At the HSE06 level, triclinic In₃Al₆CN₈ (No. 1) (closely spaced dopants) shows a computed widest band gap in the vicinity of the Fermi level of 2.041 eV and a computed energy gap between occupied and unoccupied states of 2.041 eV.
At the AM05 level, the (110) surface of zinc-blende BP (F-43m) (11.2 Å film) shows a VBM depth below vacuum of 5.43 eV.
According to PBE, a (001)-oriented fcc Ni surface (t_film = 3.5 Å) (remark: doubtful: it includes the strain energy of another functional's geometry) has a γ_surf of 2.22 J/m^2. In the lab, Ni (Fm-3m) shows a mean surface energy of 1.9 J/m².
According to PBEsol, a neutral vacant N site (Va_N) (site 3 of 4) in monoclinic Ge₃Si₃N₈ (No. 5) (simulation box of 28 atoms) (remark: doubtful) has a total magnetic moment per cell of 1 Bohr magnetons.
According to PBEsol+D3, a (001)-oriented alpha-Sn surface (No. 227) (d_slab = 8.2 Å, hydrogen termination) has an electron affinity of 4.03 eV.
At the PBEsol level, a neutral vacant Te site (Va_Te) (6-fold site) in a sheet of Sb₄S₃SeTe₂ (simulation box of 20 atoms) shows a thickness between the outermost atoms of 6.938 angstrom, a mean outward relaxation of the nearest neighbours around the defect of -0.224 angstrom and a largest host-atom relaxation distance of 0.485 angstrom.
At the PET-OMat-S (machine-learned potential) level, a (110)-oriented tetragonal RhNiAl₂ surface (No. 123) (t_film = 6.3 Å) shows a γ_surf of 1.57 J/m^2.
At the PBEsol level, a (311)-oriented cubic Sr surface (No. 229) (t_film = 5.1 Å) shows a ⟨d_NN⟩ of 3.958 angstrom, a separation of the film's two opposite outermost atomic planes of 3.834 angstrom and a minimum distance between any two atoms of 3.830 angstrom.
At the PET-OMat-S (machine-learned potential) level, trigonal Li₂CaAg₃ (No. 164) shows an average volume per atom of 20.2 Å^3/atom.
According to PET-MAD-S 1.6+D3(BJ) (machine-learned potential), rhombohedral Ga₅P₂As₂Sb (No. 160) has an average volume per atom of 22.5 Å^3/atom.
At the PBE+D3 level, a (010)-oriented orthorhombic Ge₂N₂O surface (No. 36) (t_film = 11.6 Å) shows a VBM depth below vacuum of 6.48 eV.
According to LDA, a neutral vacant Te site (Va_Te) in trigonal CdTe (No. 156) (simulation box of 36 atoms) has a computed widest band gap in the vicinity of the Fermi level of 1.049 eV and a computed energy gap between occupied and unoccupied states of 1.049 eV. When undoped CdTe (phase not stated) is measured, the band gap is 1.44 eV (300 K, direct; zincblende and wurtzite not distinguished).
According to PBE, the (010) surface of TaWGeSi3 (Amm2) (6.9 Å film) has a computed band gap E_g of 0.00 eV.
According to PBE, La substituting for Hf (8-fold site) in Hf3TiO8 (Fmm2) (1 in 6) (remark: doubtful) has a total magnetic moment per cell of 0.999 Bohr magnetons.
According to MS2, a two-dimensional (2D) nanosheet of monoclinic PbCdI₄ (No. 10) (2-layer slab) has a computed E_g^dir of 2.711 eV.
According to r2SCAN, the (10-10) surface of InAlO3 (P63/mmc) (8.5 Å film) has a computed band gap E_g of 1.97 eV.